Calculated properties

* H interstitial near the interface of pseudomorphic In₀.₅Ga₀.₅As with InP(001), d = 3.4 Å from interface 1 into InP, 1 P bond(s) for q = +1, 1 In bond(s) for q = -1: HSE06 (remark: one site in one model; one charge is only metastable; its depth differs with its charge; this method missed its lab check) transition level above valence band of In0.5Ga0.5As (+1/0) 1.14 eV, transition level below conduction band of In0.5Ga0.5As (+1/0) -0.62 eV, transition level above valence band of InP (+1/0) 1.60 eV, transition level below conduction band of InP (+1/0) -0.28 eV, transition level above valence band of In0.5Ga0.5As (+1/-1) 0.84 eV, transition level below conduction band of In0.5Ga0.5As (+1/-1) -0.32 eV
* As vacancy near the interface of In₀.₅Al₀.₅As strained in-plane to the In₀.₅Ga₀.₅As(001) lattice, 2.2 Å from interface 1 on the In₀.₅Al₀.₅As side, at a site with 2 Al and 2 In nearest neighbours: r²SCAN (remark: one site in one model; one charge is only metastable; includes a wider rearrangement of the stack; the same calculation in HSE06 missed its lab check) transition level above valence band of In0.5Ga0.5As (-1/-2) 1.01 eV
* As dangling bond (backed by one As, one Ga and one In) with added OH near the interface of Al₂O₃ on As-terminated In₀.₅Ga₀.₅As(001), in the In₀.₅Ga₀.₅As layer, 1.3 Å from its lower arsenic-terminated (001) boundary with Al₂O₃ (interface 2): r²SCAN (remark: one site in one model; one charge is only metastable; a lower structure may be missing; the passivant also bonds to other atoms; the passivant doesn't stay bonded at the defect; the defect moves or rebonds away from this site; its depth differs with its charge; the same calculation in HSE06 missed its lab check) transition level above valence band of In0.5Ga0.5As (0/-2) -0.14 eV